Calculated properties

vdW-DF-cx predicts that LaYTl2S4 [P2/m] (remark: doubtful: it includes the strain energy of another functional's geometry) has a formation enthalpy of -1.67 eV per atom. r2SCAN gives In2GeS [R-3m] a formation enthalpy of -0.20 eV per atom. PBEsol+D3(BJ) predicts that chalcopyrite Ga0.5Al0.5As (remark: doubtful: it includes the strain energy of another functional's geometry) has a formation enthalpy of -0.31 eV per atom. rev-vdW-DF2 gives BaZnAsF [P4/nmm] (remark: doubtful: it includes the strain energy of another functional's geometry) a formation enthalpy of -1.92 eV per atom. PBEsol predicts that Ti6Nb2MoNi3 [Cmmm] (remark: doubtful: it relaxed to a cell whose proportions differ from the given one's by over 8%) has a formation enthalpy of -0.21 eV per atom. WC predicts that BaLaAl2Ge2 [P-3m1] (remark: doubtful: it includes the strain energy of another functional's geometry) has a formation enthalpy of -0.63 eV per atom. r2SCAN predicts that D03 Mn3Ga (remark: not the ground state; doubtful) has a formation enthalpy of -0.04 eV per atom. r2SCAN gives NbWSe2Te2 [P-6m2] (remark: doubtful: it includes the strain energy of another functional's geometry) a formation enthalpy of -0.47 eV per atom. PBEsol+D3(BJ) gives La2O2BrI [P4mm] (remark: doubtful: it relaxed to a cell whose proportions differ from the given one's by over 8%) a formation enthalpy of -3.26 eV per atom. PBEsol predicts that Rb2AuAgS2 [C2/m] has a formation enthalpy of -0.69 eV per atom. BEEF-vdW gives SrCaAuAs [F-43m] a formation enthalpy of -0.99 eV per atom. PBEsol predicts that CdHg3Sn4S4 [Cm] has a formation enthalpy of -0.24 eV per atom.